PET-OMAD-S+D3(BJ) (machine-learned potential) gives Mo2SeTe3 (P3m1) (-2.25% biaxial strain in the (0001) plane, other dimensions held) a strain-induced change in total energy of 14.69 meV/atom and an average in-plane stress (tensile positive) of -5.071 GPa.
PBEsol gives hexagonal N5TaTi4 (P-6m2, no. 187) a spin polarisation near the Fermi level of 10.71 %.
optB88-vdW predicts that monoclinic Ge3HfO8 (P2, no. 3) (remark: doubtful: it includes the strain energy of another functional's geometry) has a heat of formation of -2.2 eV per atom.
PBEsol predicts that a sheet of HfWS2Se2 has a heat of formation of -0.9 eV per atom.
PBEsol gives TaW2Mo2C5 (P-6m2) (P-6m2 order with 13% unlike pairs) a density of states within about 0.4 eV of the Fermi energy of 0.294 states/eV per atom and an E − E(P3m1 order, 20% unlike pairs) of -0.207 meV/atom.
PBE predicts that tetragonal Cu2FN (P-4m2, no. 115) (+3% equibiaxial strain in (001)) has an a-axis lattice constant of 3.029 Å, a c-axis lattice parameter of 5.488 Å, a ρ of 5.281 g/cc, an average nearest-neighbor distance of 1.974 Å, a shortest N–neighbor distance in the first coordination shell of 1.898 Å and a largest N–ligand distance in the first coordination shell of 1.898 Å.
PBEsol gives stannite-type copper cobalt tin selenide (+2.4% equibiaxial strain in (110)) a calculated VBM–CBM gap of 0.0 eV.
MACE-MPA-0 (machine-learned potential) gives tetragonal MgO4Sr (I422, no. 97) (remark: without LO-TO splitting) a highest optical phonon frequency at Γ of 791 cm-1.